* HgZnTe₂ (space group No. 156), (11-20) facet, 4.5 Å thick: DFT (PBE) mean distance to the nearest neighbour 2.646 Å, distance between the film's outermost nuclei 2.935 Å, shortest distance between two atoms 2.599 Å
* LiAg₂ (space group No. 164), (0001) facet, 20.6 Å thick: DFT (PBE) mean distance to the nearest neighbour 2.762 Å, distance between the film's outermost nuclei 18.04 Å, shortest distance between two atoms 2.743 Å